Simulation summary

phosphorus substituting for silicon with added hydrogen close to the interface of SiO2 with the (0001) and (000-1) faces of 4H-SiC, 4H-SiC(0001) Si-face/SiO2, interface no. 1, 5.8 Å on the semiconductor side by HISS (remark: one site in one model; the passivant doesn't stay bonded at the defect; not checked against measurements) => binding energy (positive if bound) relative to a free H atom (Fermi level at the VBM of 4H-SiC) 1.53 eV, binding energy (positive if bound) relative to a free H atom (Fermi level at mid-gap of 4H-SiC) -0.07 eV, binding energy (positive if bound) relative to a free H atom (Fermi level at the CBM of 4H-SiC) 1.77 eV
an As vacancy with added H near the interface of Al2O3 on Ga-terminated GaAs(001), 1.7 Å into the GaAs from interface 1, the upper cation-terminated (001) face of GaAs against Al2O3 by HISS (remark: one site in one model; the defect moves or rebonds away from this site; includes a wider rearrangement of the stack; its depth differs with its charge; not checked against measurements) => binding energy (positive if bound) relative to a free H atom (charge -2 before and after) 3.24 eV
oxygen-vacancy–hydrogen complex near the interface of an amorphous Al2O3 film on amorphous InGaZnO4, within non-crystalline Al2O3, 0.4 Å from interface no. 2 by HSE06 hybrid DFT (remark: one site in one model; the defect moves or rebonds away from this site; an unsure charge correction; a lower structure may be missing; the passivant doesn't stay bonded at the defect; its depth differs with its charge; not checked against measurements) => binding energy (positive if bound) relative to a free H atom (Fermi level at mid-gap of amorphous InGaZnO4) 4.20 eV, binding energy (positive if bound) relative to a free H atom (Fermi level at the CBM of amorphous InGaZnO4) 2.89 eV
C on O's site with added H near the interface of amorphous SiO2 on amorphous InGaZnO4, 6.7 Å into the amorphous InGaZnO4 from interface 2 by HISS (remark: one site in one model; includes a wider rearrangement of the stack; an unsure charge correction; its depth differs with its charge; the passivant doesn't stay bonded at the defect; a nearby site is lower; a lower state of another sort isn't counted; not checked against measurements) => binding energy (positive if bound) relative to a free H atom (Fermi level at the VBM of amorphous InGaZnO4) 5.76 eV, binding energy (positive if bound) relative to a free H atom (Fermi level at mid-gap of amorphous InGaZnO4) 3.99 eV